[DFT (LDA)] Hf2N2Se in P6_3/mmc, +0.8% biaxial strain in the (0001) plane: calculated smallest direct gap = 1.668 eV
[DFT (LDA)] Ga5AlP3As3 in P3m1: calculated smallest direct gap = 0.802 eV